formula & space group & case & functional & remark & result \\
\hline
Hf$_{2}$Se$_{2}$TeS & No. 6 & - & rVV10 & - & DOS near E$_{F}$ (about ±0.4 eV) 0.135 states/eV per atom; highest Γ-point phonon frequency of the simulation cell 274.8 cm^-1; mixing energy relative to HfSeTe and HfSeS in the P3m1 structure 9.460 meV atom⁻¹ \\
spinel CuGa$_{2}$O$_{4}$ & - & - & r2SCAN meta-GGA & doubtful: the cell's symmetry or starting geometry may have kept it from a lower structure & DOS near E$_{F}$ (about ±0.4 eV) 0.422 states/eV per atom; highest Γ-point phonon frequency of the simulation cell 682.5 cm^-1 \\
Ta$_{10}$CoRh & No. 139 & - & BLYP & - & DOS near E$_{F}$ (about ±0.4 eV) 0.929 states/eV per atom \\
PdInSn & F-43m & - & r2SCAN meta-GGA & - & DOS near E$_{F}$ (about ±0.4 eV) 0.354 states/eV per atom \\
Ti$_{2}$AlC & No. 160 & - & BLYP & - & DOS near E$_{F}$ (about ±0.4 eV) 0.452 states/eV per atom \\
ScHfP$_{2}$ & No. 12 & - & r2SCAN meta-GGA & - & DOS near E$_{F}$ (about ±0.4 eV) 0.330 states/eV per atom \\
WMo2Ru2 & Fmm2 & - & HSE06 hybrid DFT & - & DOS near E$_{F}$ (about ±0.4 eV) 0.595 states/eV per atom \\
HfV$_{2}$Al$_{4}$ & No. 139 & - & HSE06 hybrid DFT & - & DOS near E$_{F}$ (about ±0.4 eV) 0.372 states/eV per atom; highest Γ-point phonon frequency of the simulation cell 418.2 cm^-1 \\
SrPdGe$_{3}$ & No. 42 & - & r2SCAN meta-GGA & - & DOS near E$_{F}$ (about ±0.4 eV) 0.323 states/eV per atom; highest Γ-point phonon frequency of the simulation cell 225.0 cm^-1 \\
Pb4S3Se3Te2 & P3m1 & - & MVS & - & DOS near E$_{F}$ (about ±0.4 eV) 0.377 states/eV per atom \\
CuS & No. 186 & - & DFT (PBEsol) & - & DOS near E$_{F}$ (about ±0.4 eV) 0.757 states/eV per atom \\
MgLu$_{3}$O & No. 166 & using the MgGd$_{3}$O cell parameters & HISS & - & DOS near E$_{F}$ (about ±0.4 eV) 0.588 states/eV per atom \\
Ni$_{2}$PdSn & No. 139 & using the Ni$_{2}$AuSn cell parameters & MS-B86bl & - & DOS near E$_{F}$ (about ±0.4 eV) 0.806 states/eV per atom \\
ZrTiCl$_{5}$F & No. 107 & - & vdW-DF-C09 & not the ground state & DOS near E$_{F}$ (about ±0.4 eV) 0.470 states/eV per atom; spin polarization near E$_{F}$ 67.46 %; maximum site-projected spin moment 1.462 μ_B \\
HfTi$_{4}$NbN$_{6}$ & No. 123 & - & optB88-vdW & - & DOS near E$_{F}$ (about ±0.4 eV) 0.437 states/eV per atom \\
Rh$_{10}$SnPb & No. 12 & -2% [100] uniaxial strain & HSE06 hybrid DFT & - & DOS near E$_{F}$ (about ±0.4 eV) 0.766 states/eV per atom; energy relative to the unstrained structure 3.560 meV atom⁻¹; axial stress under uniaxial loading (tensile positive) -3.898 GPa \\
Hf$_{4}$RhAu & No. 123 & - & WC & - & DOS near E$_{F}$ (about ±0.4 eV) 0.629 states/eV per atom \\
In$_{2}$NSb & No. 156 & using the In$_{2}$NAs cell parameters & GAM & - & DOS near E$_{F}$ (about ±0.4 eV) 0.247 states/eV per atom \\
MgZn$_{3}$Zr$_{4}$Rh$_{4}$ & No. 107 & - & optB86b-vdW & - & DOS near E$_{F}$ (about ±0.4 eV) 0.637 states/eV per atom \\
YFe$_{2}$Al$_{2}$C & No. 123 & - & r2SCAN meta-GGA & - & DOS near E$_{F}$ (about ±0.4 eV) 0.411 states/eV per atom; highest Γ-point phonon frequency of the simulation cell 713.1 cm^-1 \\
Mo$_{6}$B$_{2}$Ge & No. 149 & - & HISS & - & DOS near E$_{F}$ (about ±0.4 eV) 0.342 states/eV per atom; highest Γ-point phonon frequency of the simulation cell 662.9 cm^-1; mixing energy relative to Mo$_{2}$Ge and Mo$_{2}$B in the P-31m structure 180.1 meV atom⁻¹ \\
BaLaZn$_{4}$ & No. 191 & - & r2SCAN meta-GGA & - & DOS near E$_{F}$ (about ±0.4 eV) 0.730 states/eV per atom \\
Nb$_{11}$Os & No. 71 & at a pressure of 3 GPa & HSE06 hybrid DFT & - & DOS near E$_{F}$ (about ±0.4 eV) 0.880 states/eV per atom \\
Ta$_{5}$W & No. 65 & - & HSEsol & - & DOS near E$_{F}$ (about ±0.4 eV) 0.860 states/eV per atom; highest Γ-point phonon frequency of the simulation cell 182.9 cm^-1 \\